Within M05-2X, Zn₅HgSSe₅ (R3, rhombohedral) (on the lattice of Cd5HgSSe5) is found to have a calculated VBM–CBM gap of 3.65 eV.